| Compound | Space group | Theory | Crystallographic density Dx [g/cc] | Energy above the convex hull of competing phases [meV atom⁻¹] | Cohesive energy Ec [eV per atom] |
|---|---|---|---|---|---|
| Gd2Au4O9 | P42/mnm | DFT-r2SCAN | 9.72 | 68 | 4.50 |